Calculated properties

interstitially C-doped asymmetric Σ75 52.2° (3 -4 0)/(2 -11 10) GB of CsCl-type NiAl, site ranked 98 of 108 from the most stable by a learned potential, 0.81 solute atoms per nm² by PBEsol (remark: not checked against measurements; may depend on the cell's size) -> segregation energy from its most stable site in bulk NiAl (negative if bound) -0.02 eV